Calculated properties

[r2SCAN] O interstitial at the CoSi2(111)/3C-SiC(111) coincidence interface with both sides Si-terminated, 1 solute per 1.10 nm², 9:13 surface unit cell match, twist angle 13.9°, SiC strain 1.5% and 1.5% (remark: not checked against measurements; an idealized interface, with no sites tried inside the SiC): lowest segregation energy relative to an interstitial site in bulk CoSi2 (negative = favored) = -1.91 eV